First-principles data

(cyclopentadienyl)tris(dimethylamido)hafnium adsorbed on amorphous SiO$_2$ film surface with an areal OH density of 4.1/nm² (lateral cell area: 1.45 nm²) was studied in rev-vdW-DF2//r²SCAN+rVV10 (remark: not checked against measurements; one patch of a glass that a learned potential made; the slab has a lower form), where its molecular adsorption energy (negative if bound) equals -1.15 eV.